{"compound": "MnAl2GeN4", "space_group": "Pmn21, orthorhombic", "method": "HSE06 hybrid DFT", "computed least direct gap [eV]": 3.69, "computed band gap with spin-orbit coupling [eV]": 3.69}